Calculated properties

With PBEsol+DMFT at 600 K with a fixed double counting, paramagnetic, we obtain for Sc2VN3 in C2/m (double counting: fixed, bands: pbesol, kelvin: 600) a paramagnetic DMFT band gap of 0.0 eV, a DMFT quasiparticle mass enhancement m*/m_b of 2.18, a DMFT Sommerfeld coefficient per mole of formula units of 18.4 mJ/(mol K²), a largest persistent on-site moment along one axis in the paramagnetic DMFT solution of 1.02 μB and a largest unscreened (instantaneous) local moment along one axis within DMFT of 1.94 μB.
With r2SCAN, we obtain for YSi5 in Pm a V/N of 20 A^3/atom.
With DD-RSH-CAM with spin-orbit coupling, we obtain for Li4PbO4 in Cmcm a theoretical lowest direct band-to-band transition energy minus band gap in DD-RSH-CAM of 0.01 eV.
With r2SCAN+rVV10, we obtain for Sn2VO3(BO3) in P2_1 a theoretical band gap of 1.4 eV.
With r2SCAN, we obtain for CaMg5Bi3 in P6_3/mmc a V/N of 26 A^3/atom.
With r2SCAN+DMFT at 600 K with a fixed double counting, we obtain for Ti5Fe2GeC5 in P4/mmm (double counting: fixed, bands: r2scan, kelvin: 600) a percentage of magnetic-ion-derived states at the poorer edge of the DMFT gap E_g, reported as 0 if E_g is zero or set by a wide band of 0.00 %.
With r2SCAN+rVV10, we obtain for BiHg3SeS3Br in Pm a crystallographic density D_x of 7.12 g/cc, an E_hull (compound itself excluded from the hull) of 65 meV/atom and a cohesive energy per atom of 2.34 eV/atom.
Calculations on Sr4NiO5 in Pmmn with r2SCAN+U yield a magnetization M of 0.0 μB/atom.